Calculated properties

Task: estimate the SevenNet-l3i5 (machine-learned potential) result for Hf2Ni2Sn (P42/mnm).
Answer: ΔHf -0.59 eV/atom

Task: estimate the HSE06 hybrid DFT result for Ca4Sn2N (I41/amd) (remark: doubtful: it includes the strain energy of another functional's geometry).
Answer: ΔHf -0.73 eV/atom

As measured, Al2Cu (I4/mcm) has a formation enthalpy of -40.2 kJ/mol (θ).
Task: estimate the r2SCAN+D3(BJ) result for θ-Al2Cu (#140) (remark: doubtful: it includes the strain energy of another functional's geometry).
Answer: ΔHf -0.15 eV/atom

Q: What does r2SCAN meta-GGA give for BaMg2Ag2Ga2 (#166)?
A: The ΔHf is -0.29 eV/atom.

Task: estimate the rev-vdW-DF2 result for an atomically thin sheet of WMo2S4Te2 (#8) (1L) (remark: doubtful: it includes the strain energy of another functional's geometry).
Answer: ΔHf -0.64 eV/atom

Q: What does GGA-PBEsol give for ordered In0.125Ga0.625Al0.25As (#5)?
A: The ΔHf is -0.32 eV/atom.

Task: estimate the vdW-DF-C09 result for Ag4Cu (I4/m) (remark: doubtful: it includes the strain energy of another functional's geometry).
Answer: ΔHf 0.08 eV/atom

Q: What does PET-OMAD-S (machine-learned potential) give for Pd10Au2InBi3 (#47)?
A: The ΔHf is -0.26 eV/atom.